First-principles data

Sr3Te2O9 (P63/mmc) was studied in HSE06 hybrid DFT, where its computed electronic band gap equals 4.3 eV.

As measured, CsTmZnTe3 (Cmcm) has a density of 5.955 g/cm³ (orthorhombic, 153 K, calculated from X-ray cell). orthorhombic CsTmZnTe₃ (No. 63) was studied in r²SCAN+rVV10, where its mass per unit volume equals 5.95 g/cm^3 and its energy above the convex hull of competing phases equals -26 meV/atom.

Within r²SCAN+rVV10, triclinic Ge₃Se₄ (No. 2) is found to have a mass per unit volume of 4.98 g/cm^3, an energy above the convex hull of competing phases of 79 meV/atom and a crystal binding energy relative to isolated atoms of 3.46 eV/atom.

tetragonal AgIn₃As₂Se₂ (No. 115) was studied in HSE06 hybrid DFT, where its computed electronic band gap equals 0.5 eV.

Within r2SCAN meta-GGA, the (310) surface plane of cubic Ca₄GeSiO₈ (No. 216) is found to have a surface energy of 1.0 J/m^2.

rhombohedral La₁₆Bi₁₅GaO₄₈ (No. 146) was studied in B3LYP, where its computed electronic band gap equals 4.1 eV.

monoclinic GdTa₃O₉ (No. 15) was studied in HSE06 hybrid DFT, where its computed minimum direct energy gap equals 5.85 eV and its computed Eg^SOC equals 5.76 eV.

The (011) surface plane of orthorhombic Y₃SiN₂ (No. 59) was studied in r²SCAN+rVV10, where its electron work function equals 2.7 eV.